Calculated properties

Formula  Symmetry  System  Functional  Remark  Result
Ag6SbPS6  #146  -  PBEsol+D3(BJ)  -  mean atomic volume 18.8 Å³/atom
Ta2VO6  P42/mnm  -  LAK  not the ground state  largest local magnetic moment (spin contribution) 2.479 μ_B
MnCo4Ge6  #121  -  SevenNet-l3i5 (machine-learned potential)  -  C44 43.65 GPa; VRH Poisson's ratio 0.339; polycrystalline longitudinal elastic wave velocity v_l 4.938 km s⁻¹; polycrystalline transverse sound velocity 2.437 km s⁻¹; Θ_D (elastic) 332.4 K
β-CuCNS  R3m  -  PBEsol  -  formation energy per atom 0.17 eV per atom
MgPt5Pd2  #139  -  MACE-MPA-0 (machine-learned potential)  without LO-TO splitting  top zone-centre optical mode 270 1/cm
NaAgI6  P-1  -  PBEsol  -  theoretical VBM–CBM gap 0.37 eV
CsNaBr2  P4/nmm  +1.5% biaxial strain in the (001) plane, other dimensions held  r2SCAN  doubtful  directionally averaged hole effective mass (harmonic mean) 1.486 mₑ
V6GaN  R-3  -  LDA  -  mean density of states in a window of roughly ±0.2 eV centred on E_F 1.010 states/eV per atom